## Rh2O3 (space group R-3c)
WC results
theoretical widest band gap in the vicinity of the Fermi level: 0.507 eV
theoretical energy gap between occupied and unoccupied states: 0.507 eV
experiment: band gap = 1.4 eV (I)